Calculations on CuPdSn6 [R-3, no. 148] with r2SCAN yield a bulk modulus of 66 GPa.
Calculations on W2Co3Ag3 [Amm2, no. 38] (2.5 GPa) with EAM (force field) yield a volume of 14 Å³/atom.
Calculations on ZrTaSe2Te2 [P-3m1] (at 1.5 GPa) with r2SCAN+D3(BJ) yield a change in volume of -3.952 %.
Calculations on RhPd8 [I4/mmm, no. 139] ((001) biaxial strain, ε∥ = +2.25%, ε⊥ = 0) with SCAN yield a density of states within about 0.2 eV of the Fermi level of 2.192 states/eV per atom.
With PET-OMat-S (machine-learned potential), we obtain for HfCo2Al5 [I4/mmm] a volume of 14 Å³/atom.
With MACE-MPA-0+D3(BJ) (machine-learned potential), we obtain for Zr4N2O5 [I4cm, no. 108] (-2% (110) biaxial strain) an energy relative to the unstrained cell of 10.94 meV/atom and a mean in-plane stress, positive in tension of -7.356 GPa.
Calculations on TlInSn2Bi2 [P1, no. 1] with HSE06 yield a theoretical band gap of 0.0 eV.
Calculations on Sr4TiCoO8 [Cmmm, no. 65] with r2SCAN yield a formation energy of -2.9 eV/atom.
With PBEsol+DMFT, we obtain for Fe3Co2Zn3 [R3m, no. 160] (3 GPa) a largest lasting moment of a d shell in the paramagnet of 2.251 μB and a largest instantaneous moment of a d shell of 2.559 μB.
Calculations on GdOH [R-3m, no. 166] (using the AcOH cell parameters) with HSE06 yield a largest spin moment on one atom of 6.856 μB.
Calculations on In2ZnSiO4 [C2/m, no. 12] with MACE-MPA-0 (machine-learned potential) yield a volume of 13 Å³/atom.
Calculations on ordered SnS0.75Se0.25Te [P3m1, no. 156] with r2SCAN+rVV10 (remark: doubtful) yield a density of states within about 0.4 eV of the Fermi level of 0.505 states/eV per atom.
With PBEsol, we obtain for Y2FeC2 [C2/m, no. 12] (moments aligned ferromagnetically) a net magnetic moment of 0.1 μB/atom.
With r2SCAN, we obtain for Co3SiTe4 [I-42m, no. 121] a theoretical band gap of 0.0 eV.
Calculations on ordered Hf0.25Zr0.5Ti0.25O2 [C222, no. 21] (-1.5% (010) biaxial strain) with DSH yield a theoretical smallest direct gap of 6.103 eV.
With r2SCAN, we obtain for K5AgO2Te [P4/mmm] a volume of 30 Å³/atom.
Calculations on ordered V3Sn0.5Ge0.5 [Pm-3, no. 200] with MS-PBEl yield a formation energy of -0.3 eV/atom.
Calculations on Sn2GeSi5 [Imm2] with r2SCAN yield a volume of 24 Å³/atom.
With r2SCAN-L, we obtain for CaPdO3 [P6_3/mmc, no. 194] (12 GPa) a hole mass (harmonic mean over directions) of 2.043 m_e.
Calculations on SnHg3S4 [P-43m] (+2% biaxial strain in the (001) plane) with evGW0@PBEsol yield a theoretical band gap of 0.8 eV.
With r2SCAN, we obtain for 4H-zinc(II) sulfide (input structure in space group P63mc) a lowest optical phonon at the zone centre (negative if imaginary) of 57.14 cm⁻¹, a mean electronic relative permittivity of 5.409, a long-wavelength refractive index (mean over directions) of 2.326 and a birefringence (extraordinary less ordinary index) of 0.011. Experiment gives ZnS (phase not stated) an electronic permittivity of 5.1 (from n squared). Experiment gives ZnS (wurtzite, P63mc) a size of the birefringence of 0.004 (single crystal, at 1400 nm). Experiment gives ZnS (β, F-43m) a refractive index of 2.3 (300 K).
With r2SCAN0, we obtain for Sc2V2AsP3O16 [Cm, no. 8] (moments aligned ferromagnetically) a net magnetic moment of 0.2 μB/atom.
Calculations on AgCN (silver cyanide) [R3m, no. 160] (+1% (11-20) biaxial strain) with LDA (remark: doubtful: it relaxed to a cell whose proportions differ from the given one's by over 8%) yield a hole mass (harmonic mean over directions) of 1.185 m_e, an energy relative to the unstrained cell of 2.573 meV/atom and a mean in-plane stress, positive in tension of 2.621 GPa.
Calculations on Zr6IrBiSb [P-6, no. 174] with PBEsol yield a theoretical band gap of 0.0 eV.